Calculated properties

Q: What does DFT (r2SCAN) give for RbLiDy$_{2}$O$_{4}$ (Cmcm)?
A: The m*$_{DOS}$ (electrons) is 0.82 mₑ, the effective conduction band density of states (300 K) is 1.9e+19 cm⁻³, the energy separation to the next conduction band is 0.18 eV, the hole mass is 4.8 mₑ, the density-of-states mass m$_{d}$* for holes is 7.8 mₑ and the effective density of states in the valence band at 300 K is 5.5e+20 cm⁻³.

Task: estimate the r2SCAN+rVV10 result for Li$_{2}$HgGeSe$_{4}$ (I$\bar{4}$2m).
Answer: m*$_{DOS}$ (electrons) 0.17 mₑ, effective conduction band density of states (300 K) 1.7e+18 cm⁻³, energy separation to the next conduction band 1.83 eV, hole mass 0.97 mₑ, density-of-states mass m$_{d}$* for holes 2.5 mₑ and effective density of states in the valence band at 300 K 1e+20 cm⁻³

Q: What does r2SCAN+rVV10 give for C$_{8}$H$_{15}$F$_{3}$N$_{4}$O$_{4}$ (P2$_{1}$)?
A: The m*$_{DOS}$ (electrons) is 24 mₑ, the effective conduction band density of states (300 K) is 3e+21 cm⁻³, the energy separation to the next conduction band is 0.00 eV, the hole mass is 13 mₑ, the density-of-states mass m$_{d}$* for holes is 13 mₑ and the effective density of states in the valence band at 300 K is 1.1e+21 cm⁻³.

Q: What does r2SCAN+rVV10 give for Tl$_{3}$TbEr$_{2}$Te$_{6}$ (C2/m)?
A: The m*$_{DOS}$ (electrons) is 3.0 mₑ, the effective conduction band density of states (300 K) is 1.3e+20 cm⁻³, the energy separation to the next conduction band is 0.08 eV, the hole mass is 0.22 mₑ, the density-of-states mass m$_{d}$* for holes is 0.22 mₑ and the effective density of states in the valence band at 300 K is 2.5e+18 cm⁻³.